β-Si3N4(0001) with 6.0 NH2 and 6.0 NH per nm², reaction N-GaMe2* + NH3 + NH3 → N-GaMe(NH2)* + CH4 + NH3 (co-reactant's ligand exchange; following N-H* + GaMe3 → N-GaMe2* + CH4; the grafted Ga is bonded to one N and one NH2 of the surface), 1.50 nm² cell by r2SCAN+rVV10 (remark: this method missed its lab check on barriers) -> E_act (adsorbed reactants → TS) 1.72 eV, barrier height measured from the separated reactants 0.85 eV, reverse energy barrier from the product state before desorption 1.76 eV
(101)-oriented alpha-cristobalite SiO2 with a silanol number of 4.9 OH/nm2 (all single silanols), reaction B-O-H* + TiCl4 → B-O-TiCl3* + HCl (next cycle's ligand exchange; following O-H* + BCl3 → O-BCl2* + HCl and then O-BCl2* + H2O → O-BCl(OH)* + HCl and then O-BCl(OH)* + H2O → O-B(OH)2* + HCl; the grafted B is bonded to one O of the surface), 1.63 nm² supercell by rev-vdW-DF2//r2SCAN+rVV10 (remark: r2SCAN+rVV10 missed its lab check on barriers) -> E_act (adsorbed reactants → TS) 0.78 eV, barrier height measured from the separated reactants 0.26 eV, reverse energy barrier from the product state before desorption 0.29 eV, overall barrier for reaction and desorption, taken as the largest uphill energy difference from any earlier to any later state 0.82 eV
pristine monoclinic HfO2(-111), ligand transfer O* + TaF5 → O-TaF4* + F*, which hands F to a top Hf atom (originally bonded to 6 O), 1.31 nm² surface cell by rev-vdW-DF2//r2SCAN+rVV10 (remark: not checked against measurements; a higher saddle may lie on the way) -> E(TS) − E(adsorbed state) 0.69 eV, E_TS − E_separated reactants -2.32 eV, reverse activation energy 0.44 eV
Ge(110) surface with each topmost Ge atom bonded to one F atom, etch step (*Ge)(*GeF)GeF2 + HF(g) → (*GeF)GeF3 + *GeH (HF breaking the Ge-Ge back bond; once the site has reacted with 1 F2), 1.36 nm² surface cell by r2SCAN+rVV10 (remark: this method missed its lab check on barriers) -> E_act (adsorbed reactants → TS) 1.19 eV, energy of the transition state with respect to the infinitely separated reactants 0.72 eV, reverse activation energy 1.14 eV
Si0.5Ge0.5(100)-(2×1), with one Cl on each dimer atom, etch step (*Ge)(*Si)(*SiCl)GeCl + Cl(g) → (*Si)(*SiCl)GeCl2 + *Ge• (Cl• breaking the Ge-Ge back bond), at a site where one Ge atom starts bonded to Cl at 2.16, Si at 2.41, Si at 2.47, Ge at 2.44 Å, 1.22 nm² cell by rev-vdW-DF2//r2SCAN+rVV10 (remark: r2SCAN+rVV10 missed its lab check on barriers; a structure isn't fully relaxed; its electronic state is in doubt; one random arrangement of the alloy; other bonds change too; semilocal DFT tends to lower or remove radicals' barriers; the saddle may be that of another motion) -> E_TS − E_intermediate 0.36 eV, reverse activation barrier relative to an intermediate 1.34 eV, overall activation barrier (maximum energy increase from any state to a subsequent one) 0.36 eV
fluorinated bixbyite In2O3(111) with 3.4 F/nm², ligand transfer F* + AlCl(CH3)2 → Cl* + AlF(CH3)2, which hands Cl to a top In atom (originally bonded to 3 O and 3 F), 1.78 nm² surface cell by rev-vdW-DF2//r2SCAN+rVV10 (remark: r2SCAN+rVV10 missed its lab check on barriers; a higher saddle may lie on the way; a lower path may exist; the reagent may bind far more strongly at the surface's O; the saddle may be that of another motion) -> E(TS) − E(adsorbed state) 1.24 eV
a-InGaZnO4 with 6.9 OH/nm², etch step *Zn + *OH + HF(g) + NH3(g) → *Zn-F + H2O(g) + NH3(g) (HF turning OH into H2O, with NH3 as the proton's relay, with its F going to Zn), 1.16 nm² surface cell by HSE06-D3(BJ)//r2SCAN+rVV10 (remark: not checked against measurements; a higher saddle may lie on the way; one patch of a glass that a learned potential made; the saddle covers only a later part of the step; the surface is metastable, as it has a lower form) -> forward activation energy, relative to the initial state (IS) 0.05 eV, E_TS − E_separated reactants -1.69 eV
clean (2×2)-reconstructed InN(0001) with indium adatoms, reaction PH3(g) → PH2* + H* (dissociative adsorption; PH2 goes to the In rest atom and H to the In adatom) at an adatom and the nearest rest atom (bare In and bare In), 1.30 nm² surface cell by rev-vdW-DF2//r2SCAN+rVV10 (remark: r2SCAN+rVV10 missed its lab check on barriers; its electronic state is in doubt; the surface has already gained unpaired spins) -> barrier height referenced to the adsorbed state 0.68 eV